Simulation summary

Formula & Space group & System & Functional & Remark & Result \\
\hline
InGaAl8As4P6 & Pm & (001) in-plane biaxial strain of +1.5%, no out-of-plane cell relaxation & DFT (PBEsol) & doubtful & mean electron mass 0.34 electron masses \\
Co3Pt & P-6m2 & - & DFT (PBEsol) & - & energy of formation 0.04 eV per atom \\